First-principles data

formula	case	method	remark	Al 2p XPS chemical shift relative to the defect-free host [eV]
corundum (aluminum(III) oxide)	H interstitial paired with a H interstitial, charge +2, atom: Al with 6 O at 1.80 to 2.02 Å, part of the defect	HSE06 ΔSCF on r2SCAN geometries	such values missed their lab check, which had only other elements	1.01